DFT results

1. AgBi2SbS6 (R3): r2SCAN+rVV10 shifted to the HSE06 gap n$_{⊥c}$ (λ = 589 nm) 3.42, c-axis refractive index at 589 nm 3.48
2. LaMgAuGa (F-43m): r2SCAN wavelength of the dip in reflectivity 440 nm, R$_{min}$ at the reflectivity dip 49 %
3. trigonal CsNO$_2$ (cesium nitrite) (P3$_1$21, #152): r2SCAN shifted to the HSE06 gap refractive index extrapolated to infinite wavelength 1.60, electronic dielectric constant 2.55, refractive index at 589 nm 1.62, birefringence in the long-wavelength limit 0.125, birefringence Δn at 589 nm 0.136, Abbe number (ν$_d$) 43
4. MgTiRh2 (P4/mmm): r2SCAN ε$_2$^inter(3 eV) 22, ε$_2$^inter(5 eV) 11
5. tetragonal Ni$_4$Pt$_4$Ga (I4/mmm, #139): r2SCAN N(E$_F$) including spin-orbit coupling 0.76 per eV per atom
6. monoclinic LaCO (C2/m, #12): r2SCAN electron mass parallel to the a-axis 0.68 m0, conduction-band effective mass along b 6.0 m0, electron effective mass perpendicular to the ab plane 25 m0
7. PbNiSi2O6 (C2/c): HSE06 calculated minimum direct band gap 4.94 eV, calculated E$_g$ (with SOC) 4.80 eV
8. cubic La$_4$CoCd (F$\bar{4}$3m, #216): r2SCAN shear elastic modulus 14.1 GPa, Young's modulus E 38.4 GPa, Poisson ratio (ν) 0.36, calculated density 6.94 g/cm³, bulk modulus (K) 45.5 GPa, A$_U$ 0.40
9. MgNi2O4 (I41/a): r2SCAN+U electron effective mass for density of states calculations 2.6 m0, effective density of states in the conduction band at 300 K 1.1e+20 cm⁻³, separation between the lowest conduction band and the next one of the same spin 0.03 eV, separation between the spin-up and spin-down conduction band minima 1.42 eV, hole mass 1.8 m0, m*$_{DOS}$,h 1.1 m0
10. monoclinic KBiGeS$_4$ (P2$_1$/c, #14): r2SCAN+rVV10 bulk modulus (K) 22.0 GPa
11. Mn₂Os(CN)₆ (P3̄1m): r2SCAN net magnetic moment μ 0.00 μ_B/atom
12. monoclinic LaMgMnSnO$_6$ (Pc, #7): r2SCAN+U elastic constant C$_{11}$ 272 GPa, elastic constant C$_{12}$ 129 GPa, elastic constant C$_{13}$ 106 GPa, elastic constant C$_{22}$ 280 GPa, elastic constant C$_{23}$ 93.2 GPa, elastic constant C$_{33}$ 167 GPa
13. SrLa8Co4 (I4/m): r2SCAN perceptual lightness L* 80, colour parameter a* 1, colour coordinate b* 1, C* value in CIELAB color space 1
14. trigonal Cs$_3$Cu$_2$HgF$_9$ (P$\bar{3}$m1, #164): r2SCAN calculated E$_{CBM}$ − E$_{VBM}$ in the gapped spin channel 2.22 eV
15. hexagonal Co$_2$AsTe (P$\bar{6}$m2, #187): r2SCAN magnetic polarization J 0.44 T, DOS spin polarization at E$_F$ -33 %
16. orthorhombic Mg$_8$In$_2$Ga$_3$ (Cmmm, #65): r2SCAN density of states at the Fermi energy 0.39 per eV per atom
17. orthorhombic AgIn$_3$Sn (Fmmm, #69): r2SCAN mean Ag Bader volume 21.4 Å³, mean In Bader volume 25.5 Å³, mean Sn Bader volume 29.2 Å³
18. hexagonal Zr$_6$RhGa$_2$ (P$\bar{6}$2m, #189): r2SCAN absorptive part ε$_2$ of the interband dielectric function averaged from 800 to 2500 nm 32
19. Ti2Rh5Al (Pbam): r2SCAN Ti-3d N(E$_F$) per eV per Ti atom 0.31, Rh-4d N(E$_F$) per eV per Rh atom 0.62, Al-3p N(E$_F$) per eV per Al atom 0.19
20. monoclinic ScUO$_4$ (P2$_1$/c, #14): HSE06 highest U on-site moment magnitude within atom-centered spheres 0.87 μ_B
21. orthorhombic Tl$_3$WO$_7$ (Cmcm, #63): r2SCAN N(E$_F$) including spin-orbit coupling 0.09 per eV per atom
22. cubic TaAl$_{10}$ (Fd$\bar{3}$m, #227): r2SCAN cell volume per atom 17.7 Å^3/atom
23. monoclinic bismuth iron molybdate: r2SCAN+U elastic constant C$_{46}$ -0.3 GPa
24. cubic HfZrMnRh (F$\bar{4}$3m, #216): r2SCAN N(E$_F$) including spin-orbit coupling 0.30 per eV per atom, cohesive energy including spin-orbit coupling 5.45 eV per atom